When a (0 1 0)-oriented Ca₃IrO₆ surface (P2₁/c, #14) (O-terminated, with O beneath, from the bulk band edges) is calculated with HSE06, the ionization potential (IP) is 6.7 eV.
We ran HSE06 on a (0 0 1)-oriented surface of karrooite (MgTi₂O₅) (terminated by half a plane of MgO, with O beneath, from the bulk band edges) and found that its ionization potential (IP) is 7.1 eV.
We ran r2SCAN on a (0 0 1)-oriented La₂(HPO₃)₃·H₂O surface (C2/c, #15) (H-terminated, with O beneath, from the bulk band edges) and found that its ionization potential (IP) is 7.5 eV.
When the (001) surface of Gd2WO6 (P212121) (ending in O over O, O and W, from the bulk band edges) is calculated with r2SCAN, the ionization potential (IP) is 7.9 eV.
When a (0 0 1)-oriented KCaBr₃ surface (Pnma, #62) (terminated by 2 Br, with Br beneath, from the bulk band edges) is calculated with HSE06, the ionization potential (IP) is 7.7 eV.
When a (011̄1)-oriented Ba₃SrNb₂O₉ surface (P3̄m1, #164) (Ba-terminated, with O beneath, from the bulk band edges) is calculated with r2SCAN, the ionization potential (IP) is 4.1 eV.
We ran r2SCAN on the (1-10) surface of AuSc3O6 (P-1) (ending in half a plane of O over O, from the bulk band edges) and found that its ionization potential (IP) is 7.2 eV.
When a (0 1 1)-oriented LaP₅ surface (P2₁/m, #11) (P-terminated, with P, P and P beneath, from the bulk band edges) is calculated with r2SCAN, the ionization potential (IP) is 4.8 eV.
When a (0 1 0)-oriented BaGa₂O₄ surface (Cmc2₁, #36) (Ba-terminated, with BaO₂ beneath, from the bulk band edges) is calculated with HSE06, the ionization potential (IP) is 5.5 eV.
When a (0 1 1)-oriented BaZn₂O₃ surface (Immm, #71) (terminated by half a plane of Ba, with O beneath, from the bulk band edges) is calculated with HSE06, the ionization potential (IP) is 3.8 eV.
We ran HSE06 on a (1 0 0)-oriented Mg₂Ti₃O₈ surface (C2/m, #12) (Mg-terminated, with 4 O beneath, from the bulk band edges) and found that its ionization potential (IP) is 6.7 eV.
When a (1 0 0)-oriented Sn₂OF₅ surface (C2/m, #12) (F-terminated, with F and F beneath, from the bulk band edges) is calculated with HSE06, the ionization potential (IP) is 9.1 eV.
We ran r2SCAN on a (0 1 0)-oriented surface of clinoenstatite (MgSiO₃) (P2₁/c, #14) (terminated by half a plane of O, with MgO beneath, from the bulk band edges) and found that its ionization potential (IP) is 7.7 eV.
We ran HSE06 on a (0 0 1)-oriented X1-Lu₂SiO₅ surface (O-terminated, with half a plane of Lu₂Si₂O₂, O, O and O beneath, from the bulk band edges) and found that its ionization potential (IP) is 8.9 eV.
When the (010) surface of HgCdS2 (Pmn21) (ending in CdS over CdS, from the bulk band edges) is calculated with HSE06, the ionization potential (IP) is 6.4 eV.
We ran HSE06 on a (101̄4)-oriented La₂TeF₄ surface (R3̄m, #166) (F-terminated, with F and La beneath, from the bulk band edges) and found that its ionization potential (IP) is 5.2 eV.
When the (1-11) surface of C4H8Li2O8 (P-1) (ending in H (out of C2H3) over HO, HO, O, C2H2 (out of C2H3) and H, from the bulk band edges) is calculated with HSE06, the ionization potential (IP) is 7.5 eV.
When a (0 0 1)-oriented InSb(P₂O₇)₂ surface (Pna2₁, #33) (O-terminated, with O and O beneath, from the bulk band edges) is calculated with HSE06, the ionization potential (IP) is 11.2 eV.
We ran HSE06 on a (0 1 1)-oriented BaUTiO₆ surface (P2₁/c, #14) (Ba-terminated, with O, O and TiO beneath, from the bulk band edges) and found that its ionization potential (IP) is 6.3 eV.
We ran r²SCAN+rVV10 on a (0001)-oriented BaAgP surface (P6₃/mmc, #194) (terminated by half a plane of Ba, with AgP beneath, from the bulk band edges) (remark: The ionisation energy lies outside the usual range, so it may be wrong) and found that its ionization potential (IP) is 1.4 eV.
We ran HSE06 on a (3 1 2̄)-oriented AsSe₂ surface (C2/m, #12) (Se-terminated, with Se and Se beneath, from the bulk band edges) and found that its ionization potential (IP) is 5.1 eV.
We ran r2SCAN on a (1 0 0)-oriented ZrCuSiAs-type LaMnAsO surface (P4/nmm, #129) (LaMnAsO-terminated, with LaMnAsO beneath, from the bulk band edges) and found that its ionization potential (IP) is 3.6 eV.
When the (110) surface of Sr2CoSi2O7 (P-421m) (ending in half a plane of Co over 2 O, from the bulk band edges) is calculated with r²SCAN+U, the ionization potential (IP) is 5.1 eV.
When the (311) surface of Ca2BiO4 (Fd-3m) (ending in O (out of 4 O) over half a plane of Ca, 3 O (out of 4 O) and Bi, from the bulk band edges) is calculated with HSE06, the ionization potential (IP) is 4.8 eV.